Calculated properties

Compound & Space group & System & Functional & Remark & Result \\
\hline
clean Cu(100) surface & - & surface Cu atom (bonded to 8 Cu, and to C of the adsorbate; 0.1 Å above the adsorbate-free surface's top heavy atom; one of 2 alike) beside the adsorbed product of the step ZnEt2 → ZnEt* + Et*, surface concentration Γ = 0.99 nm⁻² & PBEsol ΔSCF on r²SCAN+rVV10 geometries & its lab check passed, but had no case like this; the product may have lower forms & Cu 2p3/2 BE (vs. E$_{F}$, one-point calibration to experiment) 932.55 eV; Cu 2p3/2 BE shift from the substrate signal -0.26 eV \\
gas-phase dissociation Co(EtCp)(OH)⁺ → Co(OH)⁺ + EtCp & - & - & ωB97M-V//ωB97X-D3(BJ) & not checked against measurements; a ground state's spin is unsure & ΔE$_{diss}$(0 K) 3.74 eV \\
one Br atom on free-standing graphene with a divacancy whose 4 rim atoms each carry one H & - & - & rev-vdW-DF2 on r²SCAN+rVV10 geometries & barely checked against measurements & adsorption energy E$_{ads}$ at the most favourable site (referenced to the free atom, positive means bound) 1.08 eV; adsorption energy vs ½ Br$_{2}$ at the lowest-energy site 0.16 eV; relative stability vs an adatom on the pristine sheet at the deepest site (negative = more stable) -0.22 eV \\
zinc-blende InP & F-43m & B on P's site, neutral, 2 unpaired electrons & HSE & rough, as its electronic state depends on the k-points & smallest eigenvalue of the on-site force-constant matrix of B 4.8 eV/Å²; middle eigenvalue of the on-site force-constant matrix of B 4.8 eV/Å²; B self-force constant along the stiffest principal axis 11.4 eV/Å² \\
HCOO adsorbed on Mo(321) precovered with 3.0 (CH3)3CN per nm² & - & 1.67 nm² cell & rev-vdW-DF2 & this method missed its lab check on clean surfaces; the layer rearranges into a higher form than its reference, and a lower one may exist; the layer has a lower arrangement that the search missed; the search may have missed a lower arrangement of the layer & E$_{f}$ [H$_{2}$O(g)/CH$_{4}$(g)/H$_{2}$(g) reference] -0.28 eV \\
clean GaAs(110) & - & reaction Sb(CH3)3(g) → Sb(CH3)2* + CH3* (dissociative adsorption; Sb(CH3)2 goes to the As atom and CH3 to the Ga atom) at two bonded surface atoms (bare Ga and bare As), 1.35 nm² cell & r²SCAN+rVV10 & - & Bader charge of the reacting As atom at the transition state -0.77 e; Bader charge of the reacting Ga atom at the transition state 0.87 e; Bader charge of the reacting Sb atom at the transition state 1.16 e; Bader charge of the reacting C atom at the transition state -0.48 e \\
SiMe2(NMe2)2 adsorbed on bare β-Si3N4(0001) & - & coverage 0.67 per nm², reacted: split into SiC6H17N2 (on N and Si) and H (on N), 1 C-H bond opened & HSE06-D3//r²SCAN+rVV10 & not checked against measurements; the surface is metastable, as it has a lower form; other products may be lower & E$_{ads}$ for reactive adsorption from the gas phase (negative if exothermic) -5.78 eV \\
the reaction Ru(CH2CHCHCH2)(PhEt)* → Ru(CH2CHCCH2)(PhEt)* + H* on Ru(10-15) precovered with 1.2 PhEt per nm² & - & 1.69 nm² cell, PhEt: ethylbenzene & harmonic transition-state theory on optB88-vdW//rev-vdW-DF2 & the same calculation in rev-vdW-DF2 missed its lab check on clean surfaces' barriers; may be too fast, as any rise to the separated fragments isn't counted & log10(reaction probability per collision from the gas) at 300 °C, site blocking by the layer ignored 0.0 \\
rutile titanium(IV) oxide & P4$_{2}$/mnm & H$_\text{i}$-H$_\text{i}$ complex, charge 0, spin 1, about C1 symmetry, nucleus: Ti with 6 O at 1.99 to 2.04 Å, 7.49 Å from the atom with the most spin & r²SCAN on HSE06 geometries & hardly checked against measurements for such a metal; the orbital term is left out, and may be large; in a test radical the isotropic part was over 25% off the all-electron value & axial component of the ⁴⁷Ti hyperfine tensor, (A∥ − a$_{iso}$)/2 4.05 MHz \\
monoclinic HfO2 & P21/c & La on Hf's site next to Y on Hf's site, charge -1, spin 1/2, about C1 symmetry, nucleus: Y with 7 O at 2.15 to 2.46 Å, part of the defect, 2.17 Å from the atom with the most spin & PBEsol on HSE06 geometries & this charge is never the stable one; the isotropic part lacks core polarization & isotropic hyperfine constant a of yttrium-89 5.20 MHz; ⁸⁹Y dipolar hyperfine coupling constant T (A∥ = A$_{iso}$ + 2T) -0.60 MHz \\
monoclinic P21/c ZrO$_{2}$ (001) sandwiched between O-terminated IrO$_{2}$(100) electrodes under short-circuit conditions & - & 8 cation planes thick, clamped to the polar phase's lattice, twofold axis a along the polar phase's long axis, rutile IrO2 strained to fit the film, single domain, planes counted from an interface, mean of both sides & r²SCAN+rVV10 & not checked against measurements; an electrode reconstructed & plane-resolved DOS at E = E$_{F}$ in cation plane no. 1 0.035 per eV per cation; plane-resolved DOS at E = E$_{F}$ in cation plane no. 2 0.0013 per eV per cation; plane-resolved DOS at E = E$_{F}$ in cation plane no. 3 0.00012 per eV per cation; plane-resolved DOS at E = E$_{F}$ in cation plane no. 4 8.5e-06 per eV per cation \\
Si(OSiH$_{3}$)(OH)$_{2}$-OSiH$_{3}$ cluster (model for SiO$_{2}$) at the second transition state of aqueous Si-O bond cleavage by acid hydrolysis with H$_{3}$O⁺ & - & 1 further explicit water, etchant at 1 mol/L, associative path; at this point: Si-O breaks and H transfer & ωB97M-V/SMD//B3LYP-D4 & - & Wiberg bond index of the Si–O bond to the leaving group 0.21; IAO charge on the central Si atom 1.93 e; leaving O atom charge (IAO) -0.84 e \\
distorted, bare (100) slab of cubic TaN & - & Si atom (bonded to O and 3 C) of intact adsorbed SiMe3(OMe), surface concentration Γ = 0.65 nm⁻² & r²SCAN ΔSCF on r²SCAN+rVV10 geometries & not checked against measurements; the thin slab distorts; the surface is metastable, as it has a lower form; the slab is probably too thin, so it may be 0.4 eV off; at best metastable, as a reacted form is lower; the hole is probably overscreened in this small cell & core-level Si 2p3/2 binding-energy shift (relative to Si bonded to O and 3 C in gaseous SiMe3(OMe), after adding the adsorbate-free surface's work function) -0.16 eV; final-state (screening) part of the Si 2p3/2 shift (relative to Si bonded to O and 3 C in gaseous SiMe3(OMe), after adding the adsorbate-free surface's work function) -1.78 eV \\
As$_{2}$Se$_{3}$ (diarsenic triselenide) & C2/m & Au$_\text{As}$ defect, Wyckoff position 4i, 3-fold coordinated by Se, average bond length 2.47 Å & r²SCAN+rVV10 & - & nearest-neighbour distance d$_{NN}$ of Au (neighbour: Se), charge +2 2.54 Å; off-center displacement of Au (charge state +2) 0.55 Å; nearest-neighbour distance d$_{NN}$ of Au (neighbour: Se), charge 0 2.57 Å; off-center displacement of Au (charge state 0) 0.62 Å; nearest-neighbour distance d$_{NN}$ of Au (neighbour: Se), charge -2 2.44 Å; off-center displacement of Au (charge state -2) 1.07 Å \\
amorphous In-Ga-Zn oxide (In:Ga:Zn = 2:3:1) & - & O atom (bonded to 1 In, 1 Ga and 1 Zn; 1.54 Å from the defect) at interstitial H (charge -1; as a hydroxyl; nearest metals Zn at 2.3 Å, Zn at 2.4 Å, In at 2.6 Å, Ga at 2.6 Å and Ga at 2.7 Å) & r²SCAN & not checked against measurements; a learned potential made the glass; metals trap two of the electrons, and in HSE06 such forms are almost never as stable as charge +1; includes a lasting rearrangement of the glass; without the cell's charged background, about 0.2 eV higher per unit of positive charge; with the core hole its sign may differ & initial-state ΔBE(O 1s) vs. the O mean in the defect-free film -0.25 eV; initial-state oxygen 1s core-electron binding energy minus that of the same atom without the defect 0.00 eV \\
Cl$_{2}$* on bixbyite In$_{2}$O$_{3}$(111) fluorinated with 3.4 bridging F per nm² & - & coverage 0.56 × 10¹⁴ cm⁻², molecular state & r²SCAN+rVV10 & - & shortest interfacial Cl-In bond, adsorbate Cl to substrate In 2.81 Å; largest Cl-Cl bond length change, adsorbed minus free molecule 0.038 Å \\
SiC (polytype 4H, P63mc) with 3.8×10²⁰ cm⁻³ of Bi impurities at 0.781% occupancy of the C sublattice & - & ordered neutral h-site dopants, 4 Si neighbors, undoped-host lattice (r2SCAN), site sym. 3m, w/o SOC & LAK on r²SCAN geometries & not checked against measurements; another form is close in energy, and other methods may prefer it; its carriers are neither clearly free nor bound & calculated lowest maj.-spin in-gap IB mean energy, E − E$_{VBM}$ 0.35 eV; calculated lower band edge of the lowest impurity band in the majority-spin channel inside the gap, above the valence-band top 0.13 eV; calculated top of the lowest impurity band in the majority-spin channel in the band gap, measured from the valence band maximum 0.67 eV; occupation of the lowest in-gap majority-spin impurity band 100 %; share on Bi of the lowest majority-spin impurity band in the gap 27 %; Bi neighbor projection of the lowest majority-spin in-gap impurity band 14 % \\
one F atom replacing one O atom in a-InGaZnO$_{4}$ at a reduced density of 5.24 g/cm³ & - & defect charge +1, fluoride anion with In–F bonds of 2.17 Å, 2.28 Å and 2.37 Å & r²SCAN & a learned potential made the glass; it settled at another place or with other bonds & ω$_{max}$ of the defect (harmonic, host fixed) 371 cm⁻¹; Bader charge on that F atom -0.82 e \\
hexagonal lanthanum sesquioxide & - & Be$_\text{La}$ defect & G0W0 from r²SCAN + r²SCAN relaxation energies & r2SCAN misplaces the host's 4f levels; the host's gap may be too narrow; the carriers probably lie mostly on the host's atoms; not converged with the cell's size; not checked against measurements & charge-state transition level (1-/1+) referenced to the VBM 1.32 eV \\
one Pd_Si substitutional defect in the outermost atomic plane of the MnP-structured RhSi(011) surface with Si termination & - & crystal axes b, a, c in order of increasing length & r²SCAN+rVV10 on rescaled rev-vdW-DF2 geometries & the same calculation in rev-vdW-DF2 missed its lab check on pure metals & Pd_Si defect formation energy with chemical potentials from solid Pd and solid Si 1.95 eV; impurity segregation energy, E(this site) − E(same site type 4.2 Å deep) -1.27 eV \\
single niobium adatom at a close-packed step of W(110) & - & - & r²SCAN+rVV10 & this method missed its lab check on barriers; the slab's magnetism may be an artefact & diffusion barrier for hops on the terrace above the step 0.658 eV; E$_{d}$ for hopping along the lower side of the step edge 0.726 eV; step-descent barrier by hopping, from the upper step edge 1.977 eV; ΔE$_{ES}$ for the hopping mechanism, E$_{TS}$(descent) − E$_{TS}$(terrace) 1.814 eV; exchange barrier for interlayer transport down the step, measured from the upper-edge site 1.467 eV; ΔE$_{ES}$ for the exchange mechanism, E$_{TS}$(descent) − E$_{TS}$(terrace) 1.305 eV \\
amorphous gallium zinc oxide with an atomic Ga:Zn ratio of 1:5 & - & Zn atom (bonded to 4 O; 2.75 Å from the defect) at an O vacancy holding one H (charge +1; as H on metal; the missing O was bonded to 1 Ga and 2 Zn; nearest metals Zn at 1.7 Å, Zn at 1.9 Å, Ga at 2.4 Å, Zn at 2.8 Å and Zn at 2.8 Å) & HSE06 on r²SCAN geometries & such values missed their lab check; a learned potential made the glass & electric quadrupole interaction constant C_Q(⁶⁷Zn) -15.2 MHz \\
grain boundary diffusion of B along the Σ5 (310)[001] symmetric tilt grain boundary in fcc Ir & - & - & GGA-PBEsol & the same calculation in r2SCAN missed its lab check & activation energy for migration of interstitial B along [001] 1.27 eV; activation energy for migration of interstitial B along [1$\bar{3}$0] 1.17 eV \\
the gas-phase abstraction Mo(PhEt)2 + CH3 → Mo(cyclo[C(CHCH3)CHCHCHCHCH])(PhEt) + CH4 & - & PhEt: ethylbenzene & transition-state theory with Eckart tunneling on PW6B95-D3(BJ)//ωB97X-D3(BJ) & not checked against measurements & log10 of the high-pressure-limit rate constant (cm³ molecule⁻¹ s⁻¹) at 100 °C -16.8; log10 of the high-pressure-limit rate constant (cm³ molecule⁻¹ s⁻¹) at 200 °C -16.1; log10 of the high-pressure-limit rate constant (cm³ molecule⁻¹ s⁻¹) at 300 °C -15.5; log10 of the high-pressure-limit rate constant (cm³ molecule⁻¹ s⁻¹) at 400 °C -15.1 \\
RuO$_{2}$/o-Hf$_{0.5}$Zr$_{0.5}$O$_{2}$/RuO$_{2}$ stack in short circuit ((001)-oriented Pca2_1 film, O-terminated (100) electrodes) & - & 8 cation planes thick, ordered alloy, rutile RuO2 strained to fit the film, abrupt single-domain model, polarization counted from cubic fluorite, with 1/2 O removed and 1/2 F added for each outermost cation at its top interface, polarized away from the top interface & TASK on r²SCAN+rVV10 geometries & not checked against measurements; sensitive to spin; sensitive to spin in the reference capacitor; the reference film became distorted at an interface & n-type Schottky barrier shift at the top interface with respect to the stoichiometric case -0.61 eV \\
HfO$_{2}$/SiO$_{2}$ bilayer on Si(110) & - & Si dangling bond (backed by three Si, a centre of the Pb family) near the interface, 0.9 Å into the Si from interface 1, the upper (110) face of Si against SiO2, total charge 0, reaction: Si• + H2 → Si-H + H & r²SCAN+rVV10 & one path at one site in one model; the same calculation in HSE06 missed its lab check & ΔE(∞), reactants and products each at infinite separation 1.63 eV \\
(110) MgF$_{2}$ & - & reaction Mg* + 2 F* + 2 C2H6(g) → Mg vacancy + Mg(C2H5)2(g) + 2 HF(g) at a top Mg atom (originally bonded to 5 F), in-plane supercell area: 1.58 nm2 & HSE06-D3(BJ)//r²SCAN+rVV10 & r2SCAN+rVV10 missed its lab check on which materials etch & ΔE$_{overall}$ per atom removed 10.30 eV \\
wurtzite GaN co-doped with Mg (16.7% of cation sites) and Ta (8.33% of cation sites) & - & zero external stress, single Ga$_{36}$Mg$_{8}$Ta$_{4}$N$_{48}$ SQS cell, lowest-lying free (unconstrained) switching path found, 48-f.u. cell & r²SCAN+rVV10 & - & V$_{TS}$ per cation 24.02 Å³; c/a ratio at the transition state 1.619; calculated band gap E$_{g}$ (at the transition state) 2.04 eV \\
otherwise H-saturated Si(110) surface & - & band of the Ge-H stretch of GeH bonded to Ge and two Si (one mode per cell) at the reacting site after the step PH3(g) → PH2* + H* (at two bonded surface atoms (bare Ge and bare Ge)), slab model with a cell area of 1.3 nm² & rev-vdW-DF2 & the product may have lower forms & harm. freq. 1972 cm⁻¹ \\
polar orthorhombic (Pca21) HfO$_{2}$ with Sc on 12.5% of the cation sites and compensating vacancies on 3.12% of the O sites & - & +2% biaxial strain relative to the polar phase's (001) plane, lowest-energy orientation for this phase, one Hf$_{28}$Sc$_{4}$O$_{62}$ SQS cell & r²SCAN+rVV10 & - & V per cation 33.83 Å³; mean in-plane stress (tensile positive) 6.3 GPa \\
reaction AlH2(EtCp)* → AlH(EtCp)* + H* on Al/Ru-terminated RuAl(110) & - & - & r²SCAN+rVV10//rev-vdW-DF2 & this method puts whole depositions too far uphill; an adsorbate's ring lies on the surface, and has nearly left its metal; the slab's lower magnetic state isn't used & energy change of the surface reaction, each species adsorbed on its own 0.05 eV \\
near-interfacial V_Si center in a HfO$_{2}$-on-Si(001) stack & - & 3.0 Å into the Si from interface 2, the lower (001) face of Si against HfO2, at a site bonded to 4 Si & HSE & one site in one model & total spin magnetisation in charge state -1 1 Bohr magnetons; R$_{min}$(Si-Si) across the vacancy (charge -1) 2.58 Å; highest Hirshfeld atomic spin density, on Si, q = -1 0.56 Bohr magnetons \\